DFT results

When Mo(N(CH3)2)4* on Mo(321) with a preadsorbed O coverage of 10.8 nm⁻² (A = 1.67 nm²) is calculated with rev-vdW-DF2 (remark: the layer rearranges into a higher form than its reference, and a lower one may exist), the net Bader charge of the adsorbate is 0.00 e, the Δφ on adsorption is -1.35 eV and the upper end of the adsorbate's harmonic vibrational spectrum is 3081 cm^-1.

We ran HSE on bismuth replacing silicon (BiSi) in hafnon (hafnium silicate) (remark: spin-orbit coupling matters here, and is left out; the host's gap may be too narrow; this method missed its lab check) and found that its (1+/0) donor level above the valence band is 2.65 eV, its donor ionization energy (1+/0) is 4.60 eV, its acceptor ionization energy (0/1-) is 3.07 eV, its (0/1-) acceptor level below the conduction band is 4.17 eV, its (1-/3-) transition level above the valence band is 6.40 eV and its (1-/3-) transition level below the conduction band is 0.84 eV.

When the reaction O-H* + O-BF2* → (O)2BF* + HF (later ligand exchange; following O-H* + BF3 → O-BF2* + HF; the grafted B is bonded to one O and one OH of the surface) on amorphous SiO2 with 4.1 OH per nm² (1.45 nm² cell) is calculated with r²SCAN+rVV10 (remark: one patch of a glass that a learned potential made), the slab HOMO energy vs. vacuum before reaction is -8.88 eV, the lowest unoccupied energy level of the starting slab with respect to vacuum is -2.56 eV and the surface-normal dipole of the simulation cell at the TS minus that of the surface before reaction (positive outwards) is 0.28 e Å.

When wurtzite AlN with Zn on 16.7% of the cation sites and Hf on 16.7% of the cation sites ((0001) film at +2% biaxial strain, one quasi-random Al32Zn8Hf8N48 cell, uniform polarization reversal through the layered hexagonal structure) is calculated with HSE06 on r²SCAN+rVV10 geometries (remark: not checked against measurements), the energy barrier for polarization reversal is 206.2 meV per formula unit.